First-principles data

Crystal  Space group  System  Theory  Remark  Result
Br4 Cu1 Li2  C2/m, monoclinic  -  r²SCAN+U  -  E_f -1.17 eV atom⁻¹
Ba4 N1 S1  C2/m, monoclinic  -  r²SCAN+rVV10  elastically unstable  second-order elastic constant C44 13.7 GPa; second-order elastic constant C55 2.8 GPa; second-order elastic constant C66 -0.4 GPa; second-order elastic constant C15 4.7 GPa; second-order elastic constant C25 -0.8 GPa; second-order elastic constant C35 -5.0 GPa
Mg2TiIn4  I4/mmm  -  r2SCAN  -  average QTAIM atomic volume of Mg 7.2 Å3; average QTAIM atomic volume of Ti 14.5 Å3; average QTAIM atomic volume of In 32.5 Å3
Pd4 Ru1 Ti3  P4/mmm, tetragonal  99Ru Mössbauer resonance  r2SCAN  -  Ru isomer shift δ (vs. Ru metal) -0.02 mm/s; ruthenium nuclear quadrupole coupling e²Qq -0.36 mm/s; EFG Vzz (Ru) -4.59 ×10²¹ V/m²; (Vxx − Vyy)/Vzz at the Ru site 0.00